hexagonal ordered Hf₀.₅Zr₀.₅(10-13) surface [P-6m2] | DFT-r2SCAN | surface energy γ: 2.05 J m-2
orthorhombic silver metagermanate (Ag₂GeO₃) [P2₁2₁2₁] | AMSET without the carriers' screening of phonons (r2SCAN's bands fitted to HSE06's, with spin-orbit coupling) | POP share of the total hole scattering rate at 600 K (pure crystal): 85 % | best-to-worst-axis S²σ ratio at 600 K from AMSET, at the hole concentration that maximises the best-axis S²σ: 3.2 | AMSET best-axis power factor S²σ at optimal hole doping at 600 K: 1.8 μW/(cm K²) | σ (p = 10¹⁹ cm⁻³, 600 K, AMSET): 1 S/cm | AMSET carrier mobility at a p-type doping level of 10¹⁹ cm⁻³ and T = 600 K: 1 cm²/(V s)
orthorhombic Sr₂PO₃N [Pnma] | r2SCAN+rVV10 | formation energy from the elements: -2.71 eV per atom
rhombohedral Mg₄VO₅ [R-3m], temperature: 300, mass of: Mg, mass: 40.1 | Boltzmann equation in r2SCAN+U, with Mg's mass set to 40.1 | r2SCAN+U BTE mode-averaged phonon linewidth normalized by frequency at 300 K with mass substitution on one element: 1.05 % | relative coherence contribution to the lattice thermal conductivity at 300 K (BTE, r2SCAN+U, mass of one element modified): 2.34 % | relative contribution of four-phonon processes to the scattering of heat-carrying modes at 300 K, from the r²SCAN+U Boltzmann transport equation with the atomic mass of one element modified: 8.0 % | mean free path Λ50 at which the normalised cumulative κ_lat reaches 0.5 (r²SCAN+U BTE, one element's mass modified, T = 300 K): 46.8 nm
orthorhombic Mg₂CdTeSe₂ [Cmc2₁] | DFT-r2SCAN | rigidity modulus: 15 GPa | elastic modulus (E): 42 GPa
orthorhombic Sr₂ZnSbP [Cmc2₁] | r2SCAN+rVV10 | theoretical density: 4.54 g/cm3 | signed distance to the hull of all other phases (positive above): -2 meV atom⁻¹ | cohesion energy: 3.45 eV per atom
zinc metagermanate ilmenite | optB86b-vdW | volume per atom: 10.1 A^3/atom
orthorhombic In₅P₃S₃ [Pmm2] | r2SCAN+rVV10 | net magnetic moment μ: 0.00 Bohr magnetons per atom